Computed values

Q: What does r2SCAN give for the orthorhombic YCr$_{6}$Ge$_{6}$(1 0 0) surface (Amm2, #38) (terminated by half a plane of YGe$_{2}$ over 3 Cr)?
A: The Δz of surface Y (positive away from the slab center) is -0.05 Å and the Δz of surface Ge (positive away from the slab center) is -0.07 Å.